Calculated properties

compound & space group & functional & magnetic moment [μB/atom] \\
\hline
cubic NaSbSe2 & Fd-3m & r2SCAN meta-GGA & 0.00 \\
bixbyite titanium sesquioxide & Ia-3 & r²SCAN+U & 0.40 \\